Simulation summary

Compound & Space group & Method & Calculated bandgap energy [eV] \\
\hline
Mo$_2$TaB$_2$ & P4/mbm & rev-vdW-DF2 & 0.00 \\